Relaxed structures from a DFT study of the reaction O-Sn(NMe2)3* + H2S → O-Sn(NMe2)2(SH)* + HNMe2 (co-reactant's ligand exchange; following O-H* + Sn(NMe2)4 → O-Sn(NMe2)3* + HNMe2; the grafted Sn is bonded to one O of the surface) on α-cristobalite SiO2(101) with 4.9 single silanols per nm²

They can include metastable forms, forms that only their symmetry keeps from distorting, and reference structures, such as a clean host or a free molecule. Many lattices were held, and may come from another functional. Learned potentials proposed many of the starting structures, and made any amorphous part.

A slab (6 C, 35 H, 3 N, 64 O, 1 S, 32 Si and 1 Sn atoms), relaxed in r2SCAN+rVV10 with the first 40 atoms held:
142
Lattice="12.8567 0 0 -2.0524 12.6918 0 0 0 27.5" pbc="T T F"
H 7.08 2.814 6
H 3.353 5.987 6
H -0.375 9.16 6
H 8.755 12.333 6
H 1.73 0.184 6.474
H 10.859 3.357 6.474
H 7.132 6.53 6.474
H 3.405 9.703 6.474
O 5.86 1.102 7.332
O 2.133 4.275 7.332
O 11.262 7.448 7.332
O 7.535 10.621 7.332
Si 6.589 2.542 7.355
Si 2.862 5.715 7.355
Si -0.866 8.888 7.355
Si 8.264 12.061 7.355
Si 2.254 0.295 7.843
O 9.267 0.518 7.773
Si 11.383 3.467 7.843
O 5.539 3.691 7.773
Si 7.656 6.64 7.843
O 1.812 6.864 7.773
Si 3.929 9.813 7.843
O 10.941 10.037 7.773
O 0 2.816 7.898
O 9.129 5.989 7.898
O 5.402 9.162 7.898
O 1.675 12.335 7.898
Si 5.232 0.017 8.345
O 2.383 1.84 8.29
Si 1.505 3.19 8.345
O 11.512 5.013 8.29
Si 10.634 6.363 8.345
O 7.785 8.186 8.29
Si 6.907 9.536 8.345
O 4.058 11.358 8.29
O 7.806 2.577 8.414
O 4.078 5.75 8.414
O 0.351 8.923 8.414
O 9.481 12.096 8.414
Si 10.775 11.239 8.848
Si 9.109 1.72 8.854
O 10.408 2.679 8.864
Si 5.377 4.889 8.853
O 6.679 5.846 8.866
Si 1.652 8.066 8.856
O 2.956 9.02 8.866
O -0.774 12.188 8.868
O 5.241 0.649 9.836
O 1.521 3.849 9.81
O 10.671 7.006 9.823
O 6.929 10.168 9.828
O 5.181 4.289 10.342
O 10.519 10.664 10.335
O 8.949 1.152 10.358
O 1.472 7.505 10.364
O 0.127 2.133 11.232
O 9.208 5.323 11.207
O 5.475 8.501 11.245
O 1.747 11.656 11.215
Si 4.586 0.382 11.291
Si 0.872 3.573 11.254
Si 9.993 6.74 11.256
Si 6.261 9.919 11.271
O -0.174 4.759 11.598
O 8.963 7.935 11.593
O 5.248 11.126 11.606
O 3.577 1.586 11.673
Si 9.424 1.363 11.895
Si 5.662 4.498 11.875
Si 1.928 7.703 11.907
Si 11.046 10.836 11.853
O -0.345 10.182 11.985
O 7.143 3.902 12.116
O 10.899 0.768 12.164
O 5.775 6.068 12.225
O 3.402 7.103 12.174
O 9.53 2.93 12.283
O 2.052 3.636 12.348
O 2.018 9.261 12.331
Si 1.165 10.641 12.344
O -1.664 12.39 12.269
O 5.751 0.365 12.419
Si 12.459 1.107 12.386
Si 8.683 4.299 12.357
O 11.142 6.749 12.396
Si 4.962 7.453 12.376
O 7.428 9.924 12.395
Si -0.39 5.883 12.744
Si 8.747 9.06 12.739
O 8.358 0.582 12.823
Si 3.334 2.746 12.787
O 0.877 6.887 12.836
O 10.023 10.046 12.833
Si 5.058 12.244 12.766
O 4.638 3.713 12.851
O 1.26 11.408 13.745
O -0.112 1.8 13.835
O 8.891 5.025 13.81
O 5.223 8.085 13.852
H 0.827 1.84 14.093
H 6.149 8.232 14.096
O 2.884 2.155 14.217
H 9.796 4.98 14.154
O -0.724 5.157 14.166
H 8.669 7.379 14.217
O 8.423 8.312 14.159
O 4.979 11.584 14.239
H -0.391 4.258 14.282
H 4.347 10.873 14.519
H 3.418 1.52 14.799
H 2.057 8.566 14.893
H -1.232 11.487 14.915
H 6.844 11.471 15.186
H 6.081 0.728 15.367
H 3.614 8.026 15.528
H 8.145 10.101 15.64
C 2.763 8.684 15.719
Sn 1.673 11.379 15.654
N 3.244 10.073 15.79
S 7.984 11.407 15.904
H 5.447 2.272 15.967
H 10.796 10.375 16.004
C -1.309 11.174 15.959
N 4.084 0.681 16.06
C 5.457 1.187 16.134
N -0.035 10.674 16.451
H -1.698 12.024 16.544
H 2.265 8.364 16.646
H 5.054 9.604 16.733
C 4.181 10.246 16.903
H 4.542 11.276 16.948
H 2.249 0.815 17.104
H 5.917 1.004 17.115
H 3.217 2.297 17.08
C 3.269 1.204 17.162
H 3.75 9.971 17.878
C -0.07 10.327 17.857
H -0.821 9.542 18.026
H 3.683 0.958 18.15
H 0.897 9.932 18.187
H -0.333 11.176 18.512

A slab (6 C, 35 H, 3 N, 64 O, 1 S, 32 Si and 1 Sn atoms), relaxed in r2SCAN+rVV10 with the first 40 atoms held:
142
Lattice="12.8567 0 0 -2.0524 12.6918 0 0 0 27.5" pbc="T T F"
H 7.08 2.814 6
H 3.353 5.987 6
H -0.375 9.16 6
H 8.755 12.333 6
H 1.73 0.184 6.474
H 10.859 3.357 6.474
H 7.132 6.53 6.474
H 3.405 9.703 6.474
O 5.86 1.102 7.332
O 2.133 4.275 7.332
O 11.262 7.448 7.332
O 7.535 10.621 7.332
Si 6.589 2.542 7.355
Si 2.862 5.715 7.355
Si -0.866 8.888 7.355
Si 8.264 12.061 7.355
Si 2.254 0.294 7.843
O 9.266 0.518 7.774
Si 11.383 3.467 7.843
O 5.539 3.691 7.774
Si 7.656 6.64 7.843
O 1.812 6.864 7.774
Si 3.929 9.813 7.843
O 10.942 10.037 7.774
O 0 2.816 7.898
O 9.129 5.989 7.898
O 5.402 9.162 7.898
O 1.675 12.335 7.898
Si 5.232 0.017 8.345
O 2.383 1.84 8.29
Si 1.505 3.19 8.345
O 11.512 5.013 8.29
Si 10.634 6.363 8.345
O 7.785 8.186 8.29
Si 6.907 9.536 8.345
O 4.058 11.358 8.29
O 7.806 2.577 8.414
O 4.078 5.75 8.414
O 0.351 8.923 8.414
O 9.48 12.096 8.414
Si 10.775 11.24 8.843
Si 9.109 1.718 8.853
O 10.407 2.679 8.865
Si 5.376 4.888 8.854
O 6.68 5.845 8.868
Si 1.654 8.068 8.854
O 2.956 9.022 8.867
O -0.773 12.189 8.869
O 5.256 0.659 9.832
O 1.537 3.854 9.808
O 10.644 6.99 9.837
O 6.93 10.171 9.827
O 8.956 1.12 10.346
O 5.165 4.288 10.34
O 10.521 10.659 10.325
O 1.485 7.507 10.365
O 0.122 2.151 11.218
Si 0.889 3.578 11.249
O 1.791 11.652 11.207
Si 4.62 0.382 11.291
O 9.21 5.348 11.3
Si 10.001 6.759 11.298
O 5.53 8.48 11.265
Si 6.29 9.912 11.281
O -0.146 4.77 11.6
O 5.255 11.101 11.627
O 3.594 1.571 11.681
O 9.011 7.976 11.668
Si 11.087 10.851 11.823
Si 9.443 1.339 11.877
Si 5.677 4.474 11.866
Si 1.97 7.707 11.898
O -0.31 10.178 11.933
O 10.922 0.739 12.145
O 7.148 3.842 12.062
O 9.557 2.909 12.231
O 5.806 6.038 12.233
O 3.441 7.099 12.156
O -1.603 12.412 12.214
O 2.056 9.264 12.329
Si 1.193 10.636 12.321
O 5.785 0.367 12.416
Si 12.478 1.102 12.356
O 2.063 3.62 12.351
Si 8.674 4.254 12.377
O 11.186 6.762 12.407
Si 5.005 7.428 12.386
O 7.462 9.948 12.392
Si -0.346 5.9 12.736
O 8.389 0.562 12.821
Si 3.35 2.734 12.788
O 0.921 6.901 12.84
Si 8.791 9.126 12.794
O 10.078 10.111 12.846
Si 5.083 12.231 12.779
O 4.651 3.701 12.854
O 1.243 11.397 13.729
O -0.1 1.768 13.823
O 8.784 4.845 13.885
O 5.239 8.048 13.872
H 0.841 1.82 14.071
O 2.895 2.146 14.221
H 9.675 5.003 14.219
O -0.635 5.186 14.181
H 6.158 8.152 14.159
H -0.327 4.278 14.288
O 8.471 8.511 14.258
O 4.976 11.587 14.257
H 4.375 10.841 14.464
H 3.429 1.507 14.788
H 9.219 8.189 14.794
H -1.256 11.599 14.773
H 1.918 8.523 14.896
H 6.089 0.61 15.433
H -1.101 6.832 15.523
H 3.48 7.96 15.492
Sn 1.617 11.357 15.642
C 2.636 8.619 15.714
N 3.129 9.999 15.808
C -1.376 11.402 15.84
H -0.934 8.771 15.924
H 5.487 2.186 15.985
H 10.606 10.747 15.958
N 4.074 0.639 16.076
C 5.461 1.105 16.174
S 11.057 7.758 16.204
H -1.611 12.352 16.346
N -0.189 10.742 16.378
H 2.152 8.276 16.642
H 4.949 9.509 16.709
C 4.082 10.152 16.907
H 4.442 11.181 16.96
H 2.216 0.862 17.061
H 3.255 2.291 17.072
H 5.888 0.928 17.171
C 3.252 1.197 17.153
C -0.267 10.561 17.821
H 3.669 9.863 17.885
H -1.113 9.905 18.069
H 3.622 0.931 18.154
H 0.64 10.074 18.197
H -0.411 11.504 18.372

A slab (6 C, 33 H, 3 N, 64 O, 32 Si and 1 Sn atoms), relaxed in r2SCAN+rVV10 with the first 40 atoms held:
139
Lattice="12.8567 0 0 -2.0524 12.6918 0 0 0 27.5" pbc="T T F"
H 7.08 2.814 6
H 3.353 5.987 6
H -0.375 9.16 6
H 8.755 12.333 6
H 1.73 0.184 6.474
H 10.859 3.357 6.474
H 7.132 6.53 6.474
H 3.405 9.703 6.474
O 5.86 1.102 7.332
O 2.133 4.275 7.332
O 11.262 7.448 7.332
O 7.535 10.621 7.332
Si 6.589 2.542 7.355
Si 2.862 5.715 7.355
Si -0.866 8.888 7.355
Si 8.264 12.061 7.355
Si 2.254 0.294 7.843
O 9.266 0.518 7.774
Si 11.383 3.467 7.843
O 5.539 3.691 7.774
Si 7.656 6.64 7.843
O 1.812 6.864 7.774
Si 3.929 9.813 7.843
O 10.942 10.037 7.774
O 0 2.816 7.898
O 9.129 5.989 7.898
O 5.402 9.162 7.898
O 1.675 12.335 7.898
Si 5.232 0.017 8.345
O 2.383 1.84 8.29
Si 1.505 3.19 8.345
O 11.512 5.013 8.29
Si 10.634 6.363 8.345
O 7.785 8.186 8.29
Si 6.907 9.536 8.345
O 4.058 11.358 8.29
O 7.806 2.577 8.414
O 4.078 5.75 8.414
O 0.351 8.923 8.414
O 9.48 12.096 8.414
Si 10.775 11.238 8.847
Si 9.109 1.72 8.854
O 10.409 2.679 8.865
Si 5.377 4.89 8.854
O 6.68 5.846 8.867
Si 1.652 8.067 8.856
O 2.956 9.021 8.866
O -0.774 12.188 8.869
O 5.245 0.65 9.836
O 1.523 3.847 9.812
O 10.672 7.007 9.823
O 6.925 10.171 9.827
O 5.181 4.294 10.345
O 10.516 10.658 10.332
O 8.952 1.149 10.358
O 1.473 7.509 10.366
O 0.119 2.142 11.238
O 9.207 5.329 11.208
O 1.75 11.66 11.215
Si 4.593 0.383 11.292
Si 0.873 3.578 11.256
Si 9.994 6.744 11.255
O 5.483 8.505 11.255
Si 6.265 9.925 11.275
O -0.167 4.767 11.6
O 8.968 7.943 11.593
O 5.252 11.13 11.618
O 3.582 1.588 11.673
Si 11.047 10.834 11.848
Si 9.422 1.365 11.895
Si 5.664 4.502 11.878
Si 1.932 7.71 11.908
O -0.344 10.183 11.979
O 7.145 3.904 12.118
O 10.896 0.767 12.174
O 5.776 6.071 12.234
O 3.405 7.106 12.174
O 9.534 2.933 12.273
O 2.022 9.267 12.334
Si 1.166 10.645 12.342
O -1.664 12.391 12.255
O 5.755 0.368 12.421
Si 12.458 1.106 12.382
O 2.051 3.632 12.354
Si 8.685 4.301 12.355
O 11.143 6.754 12.396
Si 4.964 7.457 12.384
O 7.438 9.937 12.39
Si -0.387 5.894 12.744
Si 8.749 9.063 12.743
O 8.356 0.593 12.828
Si 3.339 2.746 12.787
O 0.879 6.898 12.84
O 10.026 10.053 12.837
Si 5.061 12.247 12.782
O 4.64 3.716 12.854
O 1.253 11.412 13.743
O -0.111 1.776 13.843
O 8.898 5.02 13.811
O 5.213 8.088 13.862
H 0.831 1.828 14.089
H 9.806 4.985 14.146
H 6.136 8.252 14.107
O 2.892 2.152 14.218
O -0.723 5.169 14.168
H 8.674 7.397 14.23
O 8.419 8.327 14.162
H -0.369 4.281 14.295
O 4.97 11.594 14.254
H 4.358 10.859 14.481
H 3.425 1.514 14.793
H -1.222 11.596 14.85
H 1.937 8.538 14.953
H 6.081 0.675 15.426
H 3.525 7.987 15.496
C 2.686 8.644 15.742
Sn 1.638 11.365 15.657
N 3.172 10.028 15.813
H 10.721 10.487 15.877
C -1.356 11.261 15.881
H 5.457 2.232 16.007
N 4.069 0.661 16.074
C 5.448 1.148 16.176
N -0.115 10.715 16.407
H -1.733 12.113 16.471
H 2.237 8.306 16.689
H 5.002 9.55 16.7
C 4.137 10.194 16.9
H 4.496 11.224 16.94
H 2.212 0.828 17.07
H 3.214 2.287 17.085
H 5.882 0.961 17.169
C 3.239 1.193 17.159
C -0.199 10.336 17.803
H -0.96 9.554 17.933
H 3.734 9.913 17.885
H 3.621 0.929 18.156
H 0.754 9.925 18.152
H -0.473 11.174 18.467

A slab (4 C, 28 H, 2 N, 64 O, 1 S, 32 Si and 1 Sn atoms), relaxed in r2SCAN+rVV10 with the first 40 atoms held:
132
Lattice="12.8567 0 0 -2.0524 12.6918 0 0 0 27.5" pbc="T T F"
H 7.08 2.814 6
H 3.353 5.987 6
H -0.375 9.16 6
H 8.755 12.333 6
H 1.73 0.184 6.474
H 10.859 3.357 6.474
H 7.132 6.53 6.474
H 3.405 9.703 6.474
O 5.86 1.102 7.332
O 2.133 4.275 7.332
O 11.262 7.448 7.332
O 7.535 10.621 7.332
Si 6.589 2.542 7.355
Si 2.862 5.715 7.355
Si -0.866 8.888 7.355
Si 8.264 12.061 7.355
Si 2.254 0.295 7.843
O 9.267 0.518 7.773
Si 11.383 3.467 7.843
O 5.539 3.691 7.773
Si 7.656 6.64 7.843
O 1.812 6.864 7.773
Si 3.929 9.813 7.843
O 10.941 10.037 7.773
O 0 2.816 7.898
O 9.129 5.989 7.898
O 5.402 9.162 7.898
O 1.675 12.335 7.898
Si 5.232 0.017 8.345
O 2.383 1.84 8.29
Si 1.505 3.19 8.345
O 11.512 5.013 8.29
Si 10.634 6.363 8.345
O 7.785 8.186 8.29
Si 6.907 9.536 8.345
O 4.058 11.358 8.29
O 7.806 2.577 8.414
O 4.078 5.75 8.414
O 0.351 8.923 8.414
O 9.481 12.096 8.414
Si 10.775 11.237 8.849
Si 9.108 1.72 8.855
O 10.408 2.678 8.864
Si 5.378 4.891 8.85
O 6.68 5.848 8.866
Si 1.652 8.066 8.853
O 2.955 9.021 8.866
O -0.775 12.189 8.868
O 5.241 0.651 9.834
O 1.523 3.836 9.819
O 10.676 7.008 9.821
O 6.919 10.179 9.825
O 5.187 4.296 10.341
O 10.525 10.654 10.334
O 8.942 1.152 10.36
O 1.472 7.489 10.354
O 0.109 2.136 11.243
O 9.222 5.323 11.206
O 5.475 8.516 11.248
O 1.741 11.679 11.236
Si 4.591 0.396 11.293
Si 0.866 3.57 11.26
Si 9.999 6.745 11.254
Si 6.265 9.931 11.276
O -0.168 4.765 11.602
O 8.966 7.938 11.589
O 5.251 11.132 11.636
O 3.588 1.612 11.664
Si 9.418 1.363 11.896
Si 5.68 4.52 11.867
Si 1.94 7.703 11.89
Si 11.054 10.826 11.852
O -0.336 10.178 11.989
O 7.154 3.91 12.109
O 10.889 0.752 12.16
O 5.799 6.089 12.214
O 3.411 7.093 12.155
O 9.539 2.93 12.279
O 2.037 9.264 12.288
O -1.663 12.386 12.253
O 5.76 0.39 12.414
Si 12.448 1.093 12.381
O 2.034 3.617 12.373
Si 8.695 4.302 12.355
O 11.15 6.761 12.394
Si 4.965 7.462 12.374
O 7.442 9.935 12.386
Si 1.176 10.638 12.352
Si -0.383 5.897 12.742
Si 8.748 9.056 12.742
O 8.355 0.595 12.838
Si 3.355 2.772 12.775
O 4.641 3.752 12.841
O 0.886 6.899 12.829
O 10.029 10.041 12.836
Si 5.054 12.259 12.786
O -0.141 1.761 13.847
O 8.9 5.027 13.807
O 1.27 11.352 13.776
O 5.201 8.09 13.854
H 0.785 1.766 14.138
H 6.122 8.226 14.121
O 2.96 2.169 14.229
H 9.8 4.977 14.163
O -0.718 5.186 14.172
H 8.67 7.388 14.23
O 8.414 8.317 14.157
H -0.347 4.309 14.323
O 4.925 11.613 14.266
H 4.376 10.816 14.434
H 3.648 1.761 14.789
H 1.7 8.556 14.795
H -1.508 11.476 15.048
H -0.821 9.843 15.142
H 3.232 7.802 15.244
H 5.966 0.311 15.596
C 2.476 8.526 15.564
N 3.109 9.841 15.715
C -1.141 10.701 15.74
Sn 1.735 11.349 15.69
S 4.899 0.696 16.333
H 10.87 10.377 16.359
H 2.022 8.167 16.499
H 4.888 9.128 16.537
N -0.063 11.166 16.611
H 1.238 0.48 16.803
C 4.086 9.826 16.803
H 4.53 10.815 16.937
C -0.476 12.314 17.409
H 3.658 9.496 17.763
H -1.312 12.02 18.056
H 0.339 12.649 18.057

A slab (4 C, 28 H, 2 N, 64 O, 1 S, 32 Si and 1 Sn atoms), relaxed in r2SCAN+rVV10 with the first 40 atoms held:
132
Lattice="12.8567 0 0 -2.0524 12.6918 0 0 0 27.5" pbc="T T F"
H 7.08 2.814 6
H 3.353 5.987 6
H -0.375 9.16 6
H 8.755 12.333 6
H 1.73 0.184 6.474
H 10.859 3.357 6.474
H 7.132 6.53 6.474
H 3.405 9.703 6.474
O 5.86 1.102 7.332
O 2.133 4.275 7.332
O 11.262 7.448 7.332
O 7.535 10.621 7.332
Si 6.589 2.542 7.355
Si 2.862 5.715 7.355
Si -0.866 8.888 7.355
Si 8.264 12.061 7.355
Si 2.254 0.295 7.843
O 9.267 0.518 7.773
Si 11.383 3.467 7.843
O 5.539 3.691 7.773
Si 7.656 6.64 7.843
O 1.812 6.864 7.773
Si 3.929 9.813 7.843
O 10.941 10.037 7.773
O 0 2.816 7.898
O 9.129 5.989 7.898
O 5.402 9.162 7.898
O 1.675 12.335 7.898
Si 5.232 0.017 8.345
O 2.383 1.84 8.29
Si 1.505 3.19 8.345
O 11.512 5.013 8.29
Si 10.634 6.363 8.345
O 7.785 8.186 8.29
Si 6.907 9.536 8.345
O 4.058 11.358 8.29
O 7.806 2.577 8.414
O 4.078 5.75 8.414
O 0.351 8.923 8.414
O 9.481 12.096 8.414
Si 9.11 1.722 8.85
Si 10.776 11.239 8.845
O 10.409 2.681 8.864
Si 5.376 4.889 8.859
O 6.68 5.845 8.866
Si 1.649 8.066 8.853
O 2.957 9.015 8.868
O -0.773 12.188 8.868
O 5.249 0.648 9.839
O 1.529 3.854 9.808
O 10.681 7.006 9.822
O 6.927 10.146 9.84
O 10.525 10.656 10.329
O 8.96 1.149 10.351
O 5.179 4.305 10.357
O 1.43 7.505 10.355
O 0.18 2.097 11.214
O 9.227 5.302 11.188
O 1.821 11.593 11.189
Si 4.629 0.336 11.301
Si 0.906 3.547 11.255
Si 10.01 6.718 11.253
O 5.528 8.453 11.292
Si 6.299 9.88 11.3
O -0.157 4.707 11.628
O 8.979 7.906 11.605
O 3.587 1.5 11.725
O 5.282 11.077 11.663
Si 11.077 10.813 11.838
Si 9.457 1.36 11.879
Si 5.67 4.468 11.895
Si 1.923 7.661 11.888
O -0.311 10.159 11.946
O 10.933 0.757 12.133
O 7.163 3.885 12.093
O 3.398 7.038 12.068
O 9.563 2.924 12.273
O 2.098 3.601 12.335
Si 8.7 4.285 12.341
O 5.764 6.027 12.31
Si 1.203 10.601 12.317
O -1.635 12.363 12.269
O 5.802 0.329 12.418
Si 12.493 1.084 12.367
O 11.163 6.718 12.39
Si 4.933 7.409 12.385
O 2.035 9.206 12.359
O 7.476 9.898 12.41
O 8.404 0.58 12.811
Si 3.352 2.687 12.811
Si -0.379 5.848 12.756
O 0.893 6.845 12.84
Si 8.789 9.024 12.762
O 10.07 10.015 12.826
Si 5.117 12.232 12.792
O 4.67 3.635 12.86
O 1.315 11.391 13.704
O -0.096 1.781 13.819
O 8.9 5.018 13.791
O 5.017 8.063 13.874
H 0.846 1.861 14.064
H 9.798 4.966 14.149
O 2.844 2.142 14.243
O -0.725 5.147 14.188
H 8.69 7.348 14.229
H 5.896 8.255 14.225
O 8.522 8.299 14.194
H -0.389 4.252 14.322
O 5.083 11.634 14.292
H 4.503 10.903 14.543
H 3.213 1.43 14.851
H 10.801 11.197 14.88
H 2.83 8.956 15.042
H 5.583 0.522 15.202
H -1.214 8.908 15.25
Sn 1.272 11.187 15.662
H -1.359 12.546 15.792
C -1.661 11.497 15.86
C 5.113 0.852 16.128
N 3.699 0.452 16.16
H 5.169 1.946 16.172
S 3.047 9.65 16.175
C -0.898 9.232 16.254
N -0.557 10.652 16.311
H -0.05 8.619 16.571
H 10.371 11.434 16.583
H 11.126 9.035 16.941
H 5.69 0.447 16.971
C 3.051 0.932 17.384
H 3.02 2.028 17.364
H 2.028 0.56 17.458
H 3.593 0.627 18.291

A slab (4 C, 28 H, 2 N, 64 O, 1 S, 32 Si and 1 Sn atoms), relaxed in r2SCAN+rVV10 with the first 40 atoms held:
132
Lattice="12.8567 0 0 -2.0524 12.6918 0 0 0 27.5" pbc="T T F"
H 7.08 2.814 6
H 3.353 5.987 6
H -0.375 9.16 6
H 8.755 12.333 6
H 1.73 0.184 6.474
H 10.859 3.357 6.474
H 7.132 6.53 6.474
H 3.405 9.703 6.474
O 5.86 1.102 7.332
O 2.133 4.275 7.332
O 11.262 7.448 7.332
O 7.535 10.621 7.332
Si 6.589 2.542 7.355
Si 2.862 5.715 7.355
Si -0.866 8.888 7.355
Si 8.264 12.061 7.355
Si 2.254 0.295 7.843
O 9.267 0.518 7.773
Si 11.383 3.467 7.843
O 5.539 3.691 7.773
Si 7.656 6.64 7.843
O 1.812 6.864 7.773
Si 3.929 9.813 7.843
O 10.941 10.037 7.773
O 0 2.816 7.898
O 9.129 5.989 7.898
O 5.402 9.162 7.898
O 1.675 12.335 7.898
Si 5.232 0.017 8.345
O 2.383 1.84 8.29
Si 1.505 3.19 8.345
O 11.512 5.013 8.29
Si 10.634 6.363 8.345
O 7.785 8.186 8.29
Si 6.907 9.536 8.345
O 4.058 11.358 8.29
O 7.806 2.577 8.414
O 4.078 5.75 8.414
O 0.351 8.923 8.414
O 9.481 12.096 8.414
Si 10.776 11.238 8.849
Si 9.108 1.72 8.854
O 10.408 2.678 8.865
Si 5.378 4.89 8.851
O 6.68 5.847 8.866
Si 1.653 8.067 8.854
O 2.955 9.022 8.866
O -0.774 12.189 8.868
O 5.24 0.647 9.836
O 1.522 3.84 9.817
O 10.676 7.008 9.821
O 6.92 10.18 9.824
O 5.187 4.292 10.34
O 10.527 10.657 10.334
O 8.94 1.151 10.358
O 1.477 7.496 10.358
O 0.117 2.134 11.24
O 9.222 5.322 11.207
O 5.477 8.511 11.237
O 1.745 11.674 11.247
Si 4.594 0.393 11.297
Si 0.869 3.57 11.26
Si 10 6.743 11.255
Si 6.264 9.927 11.273
O -0.17 4.76 11.608
O 8.968 7.937 11.59
O 5.248 11.126 11.637
O 3.589 1.607 11.667
Si 9.42 1.36 11.894
Si 5.68 4.513 11.867
Si 1.942 7.702 11.897
Si 11.053 10.829 11.853
O -0.337 10.179 11.993
O 7.156 3.905 12.107
O 10.892 0.751 12.152
O 5.8 6.082 12.21
O 3.416 7.098 12.164
O 9.541 2.927 12.277
O 2.034 9.261 12.31
O -1.66 12.387 12.26
O 5.765 0.391 12.414
Si 12.45 1.095 12.379
O 2.04 3.621 12.368
Si 8.696 4.298 12.355
O 11.151 6.759 12.393
Si 4.974 7.459 12.369
O 7.438 9.931 12.385
Si 1.174 10.636 12.361
Si -0.383 5.895 12.745
Si 8.748 9.057 12.74
O 8.36 0.59 12.836
Si 3.354 2.768 12.777
O 4.644 3.744 12.843
O 0.888 6.893 12.831
O 10.025 10.046 12.834
Si 5.058 12.256 12.786
O -0.147 1.769 13.842
O 8.902 5.02 13.808
O 5.231 8.092 13.844
O 1.267 11.358 13.784
H 0.777 1.777 14.141
H 6.157 8.213 14.104
O 2.942 2.168 14.225
H 9.802 4.97 14.163
O -0.721 5.19 14.177
H 8.681 7.393 14.235
O 8.414 8.319 14.157
H -0.349 4.314 14.334
O 4.926 11.608 14.266
H 4.424 10.781 14.418
H 3.594 1.7 14.78
H 1.797 8.392 14.85
H -1.158 11.626 14.942
H 3.366 7.702 15.28
H -1.448 9.914 15.304
H 5.874 0.28 15.615
C 2.588 8.4 15.605
N 3.172 9.74 15.733
Sn 1.734 11.192 15.688
C -1.243 10.898 15.752
S 4.781 0.582 16.352
H 10.743 11.176 16.36
H 4.993 9.106 16.532
H 2.165 8.031 16.552
N -0.05 10.91 16.588
C 4.169 9.779 16.8
H 4.578 10.785 16.91
H -0.287 8.903 17.294
C -0.108 9.928 17.658
H 3.775 9.449 17.774
H 0.821 9.925 18.238
H -0.924 10.18 18.349

A slab (4 C, 28 H, 2 N, 64 O, 1 S, 32 Si and 1 Sn atoms), relaxed in r2SCAN+rVV10 with the first 40 atoms held:
132
Lattice="12.8567 0 0 -2.0524 12.6918 0 0 0 27.5" pbc="T T F"
H 7.08 2.814 6
H 3.353 5.987 6
H -0.375 9.16 6
H 8.755 12.333 6
H 1.73 0.184 6.474
H 10.859 3.357 6.474
H 7.132 6.53 6.474
H 3.405 9.703 6.474
O 5.86 1.102 7.332
O 2.133 4.275 7.332
O 11.262 7.448 7.332
O 7.535 10.621 7.332
Si 6.589 2.542 7.355
Si 2.862 5.715 7.355
Si -0.866 8.888 7.355
Si 8.264 12.061 7.355
Si 2.254 0.294 7.843
O 9.266 0.518 7.774
Si 11.383 3.467 7.843
O 5.539 3.691 7.774
Si 7.656 6.64 7.843
O 1.812 6.864 7.774
Si 3.929 9.813 7.843
O 10.942 10.037 7.774
O 0 2.816 7.898
O 9.129 5.989 7.898
O 5.402 9.162 7.898
O 1.675 12.335 7.898
Si 5.232 0.017 8.345
O 2.383 1.84 8.29
Si 1.505 3.19 8.345
O 11.512 5.013 8.29
Si 10.634 6.363 8.345
O 7.785 8.186 8.29
Si 6.907 9.536 8.345
O 4.058 11.358 8.29
O 7.806 2.577 8.414
O 4.078 5.75 8.414
O 0.351 8.923 8.414
O 9.48 12.096 8.414
Si 10.774 11.238 8.848
Si 9.109 1.72 8.854
O 10.408 2.679 8.865
Si 5.377 4.889 8.854
O 6.68 5.846 8.867
Si 1.653 8.066 8.855
O 2.956 9.021 8.867
O -0.774 12.187 8.869
O 5.248 0.651 9.836
O 1.524 3.85 9.81
O 10.674 7.006 9.824
O 6.926 10.175 9.825
O 5.182 4.293 10.345
O 10.514 10.659 10.334
O 8.95 1.147 10.356
O 1.475 7.501 10.362
O 0.129 2.139 11.234
O 9.213 5.333 11.219
O 1.757 11.659 11.213
Si 4.601 0.383 11.293
Si 0.879 3.577 11.255
Si 10.003 6.747 11.261
O 5.503 8.503 11.261
Si 6.276 9.929 11.278
O -0.163 4.764 11.603
O 8.983 7.95 11.602
O 5.257 11.127 11.627
O 3.586 1.584 11.676
Si 11.053 10.838 11.846
Si 9.427 1.362 11.891
Si 5.671 4.498 11.877
Si 1.942 7.702 11.901
O -0.339 10.177 11.969
O 7.152 3.898 12.109
O 10.903 0.762 12.159
O 5.785 6.066 12.234
O 3.417 7.106 12.165
O 9.543 2.931 12.269
O 2.061 3.637 12.348
O 2.027 9.261 12.322
Si 1.17 10.637 12.33
O -1.653 12.393 12.253
O 5.761 0.365 12.423
Si 12.462 1.105 12.379
Si 8.691 4.296 12.358
O 11.156 6.756 12.399
Si 4.977 7.454 12.385
O 7.457 9.951 12.385
Si -0.378 5.891 12.747
Si 8.759 9.072 12.749
O 8.364 0.591 12.828
Si 3.344 2.746 12.785
O 0.892 6.892 12.838
Si 5.068 12.247 12.79
O 4.647 3.712 12.854
O 10.044 10.055 12.851
O 1.248 11.395 13.738
O -0.118 1.782 13.837
O 8.894 5.003 13.819
O 5.219 8.081 13.865
H 0.82 1.822 14.097
H 6.139 8.252 14.114
O 2.886 2.158 14.216
H 9.798 4.96 14.166
O -0.711 5.173 14.174
O 8.416 8.342 14.168
H -0.354 4.286 14.309
H 8.69 7.42 14.257
O 4.979 11.599 14.263
H 4.341 10.89 14.508
H 3.389 1.5 14.785
H 2.016 8.536 14.859
H -1.037 10.452 15.312
H 6.004 0.565 15.492
H 3.564 8.023 15.532
C 2.694 8.662 15.706
Sn 1.558 11.346 15.664
N 3.149 10.058 15.8
H 5.406 2.154 16.006
N 3.977 0.625 16.109
C 5.369 1.077 16.216
H 2.176 8.325 16.616
S -0.555 10.622 16.557
H 4.939 9.598 16.77
C 4.058 10.229 16.935
H 3.147 2.31 17.031
H 4.402 11.263 16.998
H 2.11 0.875 17.066
H 5.781 0.92 17.223
C 3.141 1.221 17.155
H 3.613 9.935 17.898
H 3.506 0.992 18.167
